With LDA, we obtain for a neutral Y-site vacancy (VY) in monoclinic Na₂ScSe₄Y (P2/m) (calculated in a cell of 32 atoms) (remark: doubtful: the moment doesn't fit the electron count, so bands are partly filled on this k-mesh) a calculated largest energy gap near the Fermi level of 1.466 eV and a calculated energy separation between the highest filled and lowest empty states of 0.000 eV. Calculations on a (110)-oriented surface of tetragonal AgCuW (I4mm) (slab thickness = 13.5 Å) with SCAN+rVV10 (remark: doubtful: it includes the strain energy of another functional's geometry) yield a surface formation energy of 2.26 J/m². Calculations on the (10-10) surface of Pb2Sn2S3Se (R-3m) (3.6 Å film) with GGA-PBEsol yield a calculated smallest direct gap of 0.403 eV. With r²SCAN+SOC, we obtain for hexagonal Ga₅Sr (P6/mmm) (remark: doubtful: it includes the strain energy of another functional's geometry) a formation energy per atom of -0.26 eV atom⁻¹. With r²SCAN, we obtain for orthorhombic Ag₃Cl₂F₄K (Cmmm) (remark: doubtful) a volume of 19.7 Å3/atom. Calculations on cubic OTi₃Zn₂ (P4₁32) with PBEsol+DMFT yield a largest persistent d-electron local moment in the paramagnet of 0.311 Bohr magnetons and a max. instantaneous d moment of 1.667 Bohr magnetons. Calculations on the (11-20) surface of VFeSb (P63/mmc) (8.7 Å film) with PBEsol+DMFT yield a largest persistent d-electron local moment in the paramagnet of 1.383 Bohr magnetons, a max. instantaneous d moment of 2.142 Bohr magnetons and a quasiparticle mass renormalisation of 2.171. With MS0, we obtain for a neutral Fe-on-Sb antisite (next to 2 Co and 1 Fe) in FeCoSb4 (P2/m) (24-atom cell) a D(E) averaged from about 0.4 eV below to about 0.4 eV above E_F of 0.338 states/eV per atom, a spin polarization near the Fermi level of -10.00 %, a net spin magnetization integrated over the cell of 9.531 Bohr magnetons and a largest atomic spin magnetic moment of 3.075 Bohr magnetons.